First-principles data

Compound  Symmetry  Case  Theory  Result  experiment
TaPbP  P4/nmm  -  r2SCAN+SOC  near-Fermi-level density of states (DOS, window half-width ≈ 0.2 eV) 0.406 states/eV per atom  -
calcium copper oxide Ca₂CuO₃  No. 71  lattice fixed to that of Sr₂CuO₃  LDA  near-Fermi-level density of states (DOS, window half-width ≈ 0.2 eV) 0.124 states/eV per atom  -
Ni2Pd7  Fmmm  -  r2SCAN+rVV10  magnetic moment 0.48 μB/atom  -
ordered Hf₀.₇₅Zr₀.₂₅O₂  No. 115  (100) in-plane biaxial strain of -1.5%  LDA  calculated direct gap E_g,dir 4.184 eV  -
K2CdZrO4  I-4  -  GW (G₀W₀@HSE06)  calculated band-gap energy 4.85 eV  -
silver lithium zinc telluride AgLiZnTe₂  No. 156  -  PBEsol  cell volume per atom 23.7 Å³/atom  -
1T-HfS₂  No. 164  -  HSE06+D3(BJ)  calculated band-gap energy 1.84 eV  band gap = 2.0 eV (indirect)
anatase TiO2  I41/amd  +1.5% uniaxial strain along [110]  HSE06  calculated band-gap energy 3.58 eV  unstrained TiO2 (anatase, I41/amd): band gap = 3.2 eV (bulk)